Within HISS, NbSn₂Se₃S₃ in No. 8 (remark: doubtful: it includes the strain energy of another functional's geometry) is found to have an enthalpy of mixing ΔH_mix from the C2/m end members NbSn₂S₆ and NbSn₂Se₆ of -9.613 meV per atom.